* ZrBr₄* dissociation to ZrBr₃* + Br* on the (110) face of Al-terminated D0₂₃ (ZrAl3-type) ZrAl₃: rev-vdW-DF2 Zr-Br distance in the transition state (breaking bond) 5.63 Å, magnitude of the transition state's imaginary frequency (rigid slab) 25 cm-1, net Bader charge on the adsorbate in the transition state -1.44 e, zero-point correction to the forward barrier -0.01 eV